Simulation summary

Formula  Symmetry  Functional  Remark  Excess enthalpy over a mechanical mixture of F-43m BP and F-43m BAs [meV per atom]
B4AsP3  P-43m  r²SCANh  doubtful: it includes the strain energy of another functional's geometry  12.17
B2AsP  P-4m2  MACE-MPA-0 (machine-learned potential)  -  6.345